Calculated properties

Crystal; Symmetry; System; Theory; Result
La2GaAlSe6; C2/m; -; LDA; cell volume per atom 23.4 Å3/atom
LiPdZn2; Fm-3m; at 5 GPa; PBEsol; K_0 127 GPa
Al2LuO6Sc; I-42m; -; LDA; formation energy from the elements -3.55 eV atom⁻¹
PdPtTe2; P-3m1; at 4 GPa; revPBE; cell volume per atom 22.2 Å3/atom
Ag3Se2Tl; C2/m; -; PBE; harmonic average of the effective mass of holes over crystal directions 0.297 m₀
fcc Ca; Fm-3m; uniaxial strain ε = -1% along [001]; r²SCAN; "N(E) within ~0.2 eV of E_F 1.195 states/eV per atom; strain energy 0.091 meV/atom; uniaxial stress (tension positive) -0.075 GPa"
BiFe2O6Ti; R3; -; SCAN; net magnetization 0.01 Bohr magnetons per atom
Al2LaO6Y; P-3m1; lattice parameters set to LaScAl2O6 values; PBE; electron effective mass m* 0.41 m₀